Formula  Symmetry  Case  Theory  Remark  Result
ZrSi5C6  R3  -  r2SCAN  without LO-TO splitting  highest Γ-point phonon frequency 903 cm-1
Rb2KIrCl6  I4/m  -  PBEsol  -  average volume per atom 28.3 Å^3/atom
Rh3AsP  I212121  -  PBEsol  -  average volume per atom 14.4 Å^3/atom
CaYIr4  F-43m  +2% biaxial strain in the (001) plane  OFR2  -  density of states within about 0.2 eV of the Fermi energy 0.888 states/eV per atom; E_strained − E_unstrained 10.65 meV atom⁻¹; mean in-plane normal stress in the tension-positive convention 4.929 GPa
Cu3AsTe4  I-42m  +2% uniaxial strain along [100], other dimensions held  LDA  -  density of states within about 0.2 eV of the Fermi energy 0.467 states/eV per atom
HfPtSi  F-43m  -  PBEsol  -  speed of sound (longitudinal, polycrystalline) 4.738 km s⁻¹; vt (polycrystal) 2.426 km s⁻¹; ΘD (elastic) 306.9 K
NbCu  P2/m  -  PBEsol  -  average volume per atom 14.5 Å^3/atom
MgPrZn  P-62m  -  PBEsol  -  average volume per atom 22.9 Å^3/atom
InBiTe2  R3m  -  r2SCAN  -  formation energy from the elements -0.25 eV per atom
BaAl3Si  I4mm  on the lattice of BaGa3Si  HSE06  -  calculated electronic band gap 0.00 eV
SrRhSn  P4/nmm  +3% uniaxial strain along [110]  MACE-MPA-0 (machine-learned potential)  without LO-TO splitting  highest Γ-point phonon frequency 162 cm-1
Cd2SnSiAs4  I-4  -  SevenNet-l3i5 (machine-learned potential)  -  formation energy from the elements -0.14 eV per atom
AlTe  F-43m  -  r²SCAN+D3(BJ)  -  density of states within about 0.2 eV of the Fermi energy 1.095 states/eV per atom; average vF 4.572 10⁵ m/s; total energy with respect to the R3m structure 575.3 meV atom⁻¹
BaMgTe2  Cmcm  -  HSE06  -  calculated minimum vertical band gap 2.457 eV
NaErSe2  R-3m  -  HSE12s  -  average volume per atom 25.4 Å^3/atom
Pb2BiNbO6  R3  on the lattice of Sn2BiNbO6  r²SCAN+rVV10  -  calculated minimum vertical band gap 2.770 eV